DFT results

formula  space group  case  method  remark  result  measured
orthorhombic InSc2F7  Cmmm, No. 65  neutral missing fluorine atom (site 1 of 3), periodic cell with 30 atoms  r²SCAN  -  total spin moment per cell 1 Bohr magnetons; highest spin moment of any atom 0.144 Bohr magnetons  -
tetragonal InRh2Nb2Sb  I-42d, No. 122  (110) facet, thickness t = 8.7 Å  PET-OMAD-S (machine-learned potential)  -  surface energy σ 1.85 J m-2  -
trigonal Cu2Pt3  P-3m1, No. 164  -  HSE  -  near-Fermi-level density of states (DOS, window half-width ≈ 0.4 eV) 0.483 states/eV per atom  -
HgP2  Pna21  -  HISS  -  theoretical band-gap energy 2.23 eV  -
orthorhombic GaCoGe  Pnma, No. 62  -  MACE-MPA-0 (machine-learned potential)  -  Hill shear modulus 55.73 GPa; Young's modulus (Voigt–Reuss–Hill average) 144.0 GPa; ν_VRH 0.292  -
tetragonal FeMnZrP2  I-4m2, No. 119  -  LDA  -  near-Fermi-level density of states (DOS, window half-width ≈ 0.4 eV) 0.662 states/eV per atom  -
orthorhombic Cu6Ag  Immm, No. 71  (010) facet, thickness t = 3.5 Å  vdW-DF-cx  doubtful  near-Fermi-level density of states (DOS, window half-width ≈ 0.2 eV) 0.350 states/eV per atom  -
orthorhombic PbInClI2  Cmcm, No. 63  two-dimensional structure, 3-layer stack  r²SCAN+rVV10  -  mean NN distance 3.065 Å; height difference Δz between the highest and lowest atoms 21.01 Å; mean interlayer distance 7.470 Å  -
tetragonal ordered Sr1.5Ca0.5Zn  P4/mmm, No. 123  (110) facet, thickness t = 10.9 Å  GGA-PBEsol  -  near-Fermi-level density of states (DOS, window half-width ≈ 0.2 eV) 1.012 states/eV per atom  -
monoclinic Ga2Te5  C2/m, No. 12  -  rVV10  -  compression modulus 23 GPa  -
trigonal Al6Ni3Pt  P3m1, No. 156  (11-20) facet, thickness t = 4.1 Å  r²SCAN  -  surface energy σ 1.79 J m-2  -
tetragonal Al6GaYN8  P-42m, No. 111  -  r²SCAN  -  unit cell dimension a 4.504 Å; unit-cell parameter c 8.978 Å  -
wurtz-stannite CdAg2GeS4  -  tungsten-for-silver substitution, 1 out of 8  LDA  doubtful: it includes the strain energy of another functional's geometry  energy of substitution 2.28 eV  -
tetragonal GaPd2Ti2Sb  I-42d, No. 122  (110) facet, thickness t = 4.3 Å  N12  -  surface energy σ 1.48 J m-2  -
Ba7Ca  Fm-3m  -  vdW-DF2  -  near-Fermi-level density of states (DOS, window half-width ≈ 0.4 eV) 1.350 states/eV per atom  -
monoclinic Ga7InP7As  Cm, No. 8  neutral antisite phosphorus on the gallium sublattice (site 3 of 4), periodic cell with 32 atoms  HSE  -  theoretical largest eigenvalue gap in the neighborhood of the Fermi level 0.933 eV; theoretical ε(lowest unoccupied) − ε(highest occupied) 0.723 eV  -
monoclinic CaSr2BaTe4  P2/m, No. 10  -  r²SCAN  -  unit cell dimension a 8.236 Å; lattice parameter b 4.755 Å; unit-cell parameter c 8.243 Å  -
monoclinic NiRuGeSi  P21, No. 4  -  r²SCAN  -  unit cell dimension a 4.635 Å; lattice parameter b 4.747 Å; unit-cell parameter c 4.635 Å; volumetric mass density 8.483 g/cc; mean NN distance 2.375 Å; ∠(a, c) of the conventional cell 90.50 °  -
trigonal InAg6SrBa  P3m1, No. 156  -  GGA-PBEsol  -  mean atomic volume 23.1 Å3/atom  -
orthorhombic Zn3Y3In2Mg  Amm2, No. 38  -  r²SCAN  -  mean atomic volume 22.2 Å3/atom  -
AlYLaMg  -  (110) slab, with a thickness of about 8 Å  MVS  -  WF 3.69 eV  -
hexagonal GaPdSc  P-6m2, No. 187  (11-20) facet, thickness t = 6.5 Å  r²SCAN  -  near-Fermi-level density of states (DOS, window half-width ≈ 0.2 eV) 0.826 states/eV per atom  -
orthorhombic ZnBaOS  Pca21, No. 29  (100) facet, thickness t = 12.5 Å  HSE  -  surface energy σ 0.35 J m-2  -
rhombohedral ZnFr4P2  R-3m, No. 166  neutral missing francium atom (6-fold site), periodic cell with 28 atoms  r²SCAN  -  theoretical largest eigenvalue gap in the neighborhood of the Fermi level 0.763 eV; theoretical ε(lowest unoccupied) − ε(highest occupied) 0.000 eV  -
monoclinic AgLa2P2O  C2/m, No. 12  (110) facet, thickness t = 4.0 Å  r²SCAN+D3(BJ)  -  surface energy σ 1.01 J m-2  -
monoclinic Ni2Co3Fe  C2/m, No. 12  (100) facet, thickness t = 10.4 Å  HSE  doubtful: the run may have ended in a false, metastable or unconverged electronic or spin state  magnetic moment per atom 1.72 μB per atom  -
rhombohedral Co7Ti4Ge3Si3  R3m, No. 160  nickel-for-cobalt substitution (12-fold site), 1 out of 14  BEEF-vdW  -  near-Fermi-level density of states (DOS, window half-width ≈ 0.4 eV) 0.773 states/eV per atom  -
tetragonal HfO2  P4/nbm, No. 125  -  r²SCAN  -  formation enthalpy -3.74 eV per atom  HfO2 (phase not stated): formation enthalpy = -271.5 kcal/mol, or -3.924 eV/atom (298 K)
orthorhombic Al3Ga2P4As  Imm2, No. 44  (010) facet, thickness t = 3.9 Å  HSE  -  theoretical direct band gap 2.894 eV  -
alpha-Ta2C  -  chromium-for-tantalum substitution, 1 out of 18  GGA-PBEsol  -  near-Fermi-level density of states (DOS, window half-width ≈ 0.4 eV) 0.345 states/eV per atom  -
cubic CuBC4N4  P-43m, No. 215  mercury-for-copper substitution, 1 out of 4  r²SCAN+D4  -  theoretical largest eigenvalue gap in the neighborhood of the Fermi level 1.470 eV; theoretical ε(lowest unoccupied) − ε(highest occupied) 0.867 eV  -
monoclinic W2VNbO10  C2, No. 5  -  PET-OMat-S (machine-learned potential)  doubtful: the cell and its end members may not have kept one structure  alloy formation enthalpy from the C2/c parent compounds NbWO5 and VWO5 15.11 meV atom⁻¹  -